Simulation summary

compound & method & remark & ballistic conductance per area (across the (001) plane) [×10¹⁵ S/m²] & ballistic conductance per area (across the (110) plane) [×10¹⁵ S/m²] & ballistic conductance per area (across the (111) plane) [×10¹⁵ S/m²] & ballistic conductance per area (mean over all planes) [×10¹⁵ S/m²] \\
\hline
Heusler AlNi₂Sc & LAK & not checked against measurements & 0.692 & 0.829 & 0.916 & 0.828 \\